DFT results

Formula, Space group, Case, lab value, Functional, Remark, Result
Al2MgGeN4, Pc, -, -, DFT-r2SCAN, -, magnetic moment 0.00 μ_B/atom
osmium germanide (OsGe), P213, -, -, DFT-r2SCAN, -, formation energy from the elements 0.12 eV atom⁻¹
DyTlP2Se6, P21, (1 0 2) face, -, r2SCAN+rVV10, -, surface energy 0.40 J/m2
cobalt scandium chromium oxide (CoScCrO4), Imma, -, -, DFT-HSE06, -, calculated minimum direct band gap 3.62 eV
LaCoSi3, C2/m, -, -, DFT-r2SCAN, -, formation energy from the elements -0.58 eV atom⁻¹
cesium niobium oxide (CsNb3O8), Cmcm, -, -, DFT-r2SCAN, -, volume per atom 16.4 A^3/atom
ZnCd6Sb2Te4, C2, (1 1 -1) face, -, r2SCAN+rVV10, may be polar, surface energy 0.45 J/m2
Y17Ga6CmO36, Cm, -, -, DFT-r2SCAN, the magnetic order is undecided, maximum magnetic moment on an individual atom 6.36 μ_B; magnetisation μ_0M 0.10 T; energy by which FM order is favored over the best competing order 0.0 meV per magnetic atom
ilmenite-type magnesium titanate, -, v_O, -, "the study of a defect (r2SCAN, against HSE06's band edges)", -, formation energy of V_O at midgap in the O-poor limit -0.65 eV
Fe-Pt-Al compound Fe2Pt3Al, P21/m, -, -, DFT-r2SCAN, -, volume per atom 14.0 A^3/atom
GdLuGaAlO6, P21, -, -, DFT-HSE06, -, high-frequency dielectric constant 3.92; frequency of the softest optical mode at the Brillouin-zone center 91 cm^-1; maximum phonon frequency ω_max at Γ (with NAC) 717 cm^-1
Ga6In9TlK2O24, C2/m, (0 0 1) face, -, DFT-r2SCAN, may be polar, surface energy 2.06 J/m2
V4AlMg4LiO10, C2/m, Va_V⁰, -, r2SCAN+U, -, total magnetic moment difference (cell with one vacancy minus perfect cell) 5 μ_B
In2TiO5, Pnma, -, density = 6.25 g/cm³ (measured density), DFT-r2SCAN, -, calculated density 6.23 g cm⁻³; E_hull (compound itself excluded from the hull) 0 meV/atom; atomization energy per atom 5.36 eV atom⁻¹
titanium tungsten platinum boride (Ti3W2PtB8), Pmmm, -, -, DFT-r2SCAN, -, calculated density 9.84 g cm⁻³; E_hull (compound itself excluded from the hull) 62 meV/atom; atomization energy per atom 6.87 eV atom⁻¹; DOS at E_F 0.34 per eV per atom
Ta3Hf2Sr3NaN10, C2, -, -, DFT-r2SCAN, -, volume per atom 13.9 A^3/atom